Calculated properties

When W4Mo (space group I4/mmm) is calculated with DFT (r2SCAN), the mass density is 17.41 g/cm^3, the energy above the convex hull of competing phases is 3 meV per atom, the atomization energy per atom is 7.50 eV atom⁻¹ and the total density of states (TDOS) at EF is 0.43 per eV per atom.
Experimentally, InSe (P63/mmc) has a density of 5.55 g/cm³ (hexagonal). When β-indium monoselenide (space group #194) is calculated with r2SCAN+rVV10, the mass density is 5.44 g/cm^3, the energy above the convex hull of competing phases is -41 meV per atom and the atomization energy per atom is 3.33 eV atom⁻¹.
We ran DFT (r2SCAN) on Na3Y4AgSe6S2 (space group P2/m) and found that its mass density is 4.44 g/cm^3, its energy above the convex hull of competing phases is 12 meV per atom and its atomization energy per atom is 4.61 eV atom⁻¹.
We ran DFT (r2SCAN) on HfFeP (space group #62) and found that its mass density is 10.46 g/cm^3, its energy above the convex hull of competing phases is 19 meV per atom, its atomization energy per atom is 5.76 eV atom⁻¹ and its total density of states (TDOS) at EF is 0.39 per eV per atom.
We ran r2SCAN+rVV10 on NaLaTe2 (space group R-3m) and found that its mass density is 5.07 g/cm^3, its energy above the convex hull of competing phases is -37 meV per atom and its atomization energy per atom is 4.24 eV atom⁻¹.
When Y₂GaS (space group #63) is calculated with r2SCAN+rVV10, the mass density is 5.22 g/cm^3, the energy above the convex hull of competing phases is 2 meV per atom, the atomization energy per atom is 5.26 eV atom⁻¹ and the total density of states (TDOS) at EF is 0.38 per eV per atom.
When BeHPO4·H2O (space group P1) is calculated with r2SCAN+rVV10, the mass density is 2.25 g/cm^3, the energy above the convex hull of competing phases is 7 meV per atom and the atomization energy per atom is 4.83 eV atom⁻¹.
When Ca₂Au₂O₇ (space group #74) is calculated with DFT (r2SCAN), the mass density is 7.13 g/cm^3, the energy above the convex hull of competing phases is 147 meV per atom and the atomization energy per atom is 4.04 eV atom⁻¹.
Experimentally, CaO2 (I4/mmm) has a density of 3.23 g/cm³. When calcium peroxide (CaO₂) (space group #205) is calculated with DFT (r2SCAN), the mass density is 3.02 g/cm^3, the energy above the convex hull of competing phases is 67 meV per atom and the atomization energy per atom is 4.68 eV atom⁻¹.
We ran r2SCAN+U on Sr8ScV3O16 (space group P-1) and found that its mass density is 5.06 g/cm^3 and its energy above the convex hull of competing phases is 16 meV per atom.
When MnFe₃Co₄ (space group #166) is calculated with DFT (r2SCAN), the mass density is 8.27 g/cm^3, the energy above the convex hull of competing phases is -3 meV per atom, the atomization energy per atom is 4.75 eV atom⁻¹ and the total density of states (TDOS) at EF is 0.17 per eV per atom.
We ran DFT (r2SCAN) on CaMg₇O₈ (space group #225) and found that its mass density is 3.55 g/cm^3, its energy above the convex hull of competing phases is 64 meV per atom and its atomization energy per atom is 5.24 eV atom⁻¹.
When KAg₃Hg₂Ge₂S₈ (space group #81) is calculated with DFT (r2SCAN), the mass density is 5.00 g/cm^3 and the atomization energy per atom is 3.02 eV atom⁻¹.
We ran r2SCAN+rVV10 on Ra₃SnSi₃Se (space group #62) and found that its mass density is 5.72 g/cm^3, its energy above the convex hull of competing phases is 68 meV per atom and its atomization energy per atom is 4.04 eV atom⁻¹.
When Pd₁₃S₄ (space group #111) is calculated with DFT (r2SCAN), the mass density is 8.55 g/cm^3, the energy above the convex hull of competing phases is 94 meV per atom, the atomization energy per atom is 3.98 eV atom⁻¹ and the total density of states (TDOS) at EF is 0.81 per eV per atom.
We ran DFT (r2SCAN) on LiTi₂Ta₆Nb₁₀C₁₅S₆ (space group #12) and found that its mass density is 8.02 g/cm^3, its energy above the convex hull of competing phases is 21 meV per atom, its atomization energy per atom is 7.26 eV atom⁻¹ and its total density of states (TDOS) at EF is 0.14 per eV per atom.
When Li₂SiSe₃ (space group #36) is calculated with r2SCAN+rVV10, the mass density is 3.38 g/cm^3, the energy above the convex hull of competing phases is 17 meV per atom and the atomization energy per atom is 3.67 eV atom⁻¹.
We ran DFT (r2SCAN) on AgCuO₂ (space group #12) and found that its mass density is 7.03 g/cm^3, its energy above the convex hull of competing phases is 28 meV per atom, its atomization energy per atom is 3.59 eV atom⁻¹ and its total density of states (TDOS) at EF is 0.15 per eV per atom.
When Mn₂CoGa (space group #44) is calculated with DFT (r2SCAN), the mass density is 7.54 g/cm^3, the energy above the convex hull of competing phases is 40 meV per atom, the atomization energy per atom is 3.73 eV atom⁻¹ and the total density of states (TDOS) at EF is 0.28 per eV per atom.
When LiTlBaMgCrO4(AsO4)(PO4) (space group P-3) is calculated with DFT (r2SCAN), the mass density is 4.84 g/cm^3, the energy above the convex hull of competing phases is 73 meV per atom and the atomization energy per atom is 4.82 eV atom⁻¹.
We ran DFT (r2SCAN) on Mo₂AlB₂ (space group #119) and found that its mass density is 7.22 g/cm^3, its energy above the convex hull of competing phases is 20 meV per atom, its atomization energy per atom is 5.92 eV atom⁻¹ and its total density of states (TDOS) at EF is 0.32 per eV per atom.
When Sc₂InS₄ (space group #227) is calculated with DFT (r2SCAN), the mass density is 3.49 g/cm^3, the energy above the convex hull of competing phases is 59 meV per atom, the atomization energy per atom is 4.89 eV atom⁻¹ and the total density of states (TDOS) at EF is 0.43 per eV per atom.
We ran DFT (r2SCAN) on Ac2Si2S7 (space group Pc) and found that its mass density is 4.56 g/cm^3, its energy above the convex hull of competing phases is 9 meV per atom and its atomization energy per atom is 5.00 eV atom⁻¹.
We ran r2SCAN+U on Mg₁₅V₂O₁₈ (space group #12) and found that its mass density is 3.76 g/cm^3 and its energy above the convex hull of competing phases is 22 meV per atom.